When a Ni atom occupying a Pd lattice site (Ni<sub>Pd</sub>) in Pt<sub>6</sub>PdAl (P4/mmm) (substitution level 1/4) is calculated with r²SCAN, the density of states within about 0.4 eV of the Fermi energy is 0.939 states/eV per atom.
When a neutral vacant Ni site (Va<sub>Ni</sub>) (12-fold site) in Ni<sub>6</sub>BSi<sub>2</sub> (P31m) (27-atom simulation cell) is calculated with HSE, the density of states within about 0.4 eV of the Fermi energy is 0.288 states/eV per atom.
We ran MS-PBEl on the neutral La self-interstitial (La<sub>i</sub>) in La<sub>2</sub>Zn<sub>2</sub>In (P4/mbm) (30-atom simulation cell) and found that its density of states within about 0.4 eV of the Fermi energy is 0.775 states/eV per atom.
We ran r²SCAN on a neutral vacant Y site (Va<sub>Y</sub>) (16-fold site) in YAgAl<sub>2</sub> (C2/m) (36-atom simulation cell) and found that its density of states within about 0.4 eV of the Fermi energy is 0.456 states/eV per atom.
When a Pb atom occupying an In lattice site (Pb<sub>In</sub>) (6-fold site) in Ni<sub>2</sub>Ag<sub>2</sub>In<sub>5</sub>Bi (P3m1) (substitution level 1/15) is calculated with r2SCAN+SOC, the density of states within about 0.4 eV of the Fermi energy is 0.409 states/eV per atom.
We ran GGA-PBEsol on Mg3Pd4Al2 (P-3m1) and found that its density of states within about 0.4 eV of the Fermi energy is 0.375 states/eV per atom.
We ran MS2 on a neutral Ta-on-Ti antisite (Ta<sub>Ti</sub>) in Ti<sub>2</sub>TaSi<sub>6</sub> (C222) (36-atom simulation cell) and found that its density of states within about 0.4 eV of the Fermi energy is 0.278 states/eV per atom.
When Ti<sub>4</sub>IrCo (P4/mmm) is calculated with SOGGA, the density of states within about 0.4 eV of the Fermi energy is 0.773 states/eV per atom, the spin polarisation of the electronic states near the Fermi level is -0.19 % and the maximum spin magnetic moment on a single atom is 0.315 μ_B.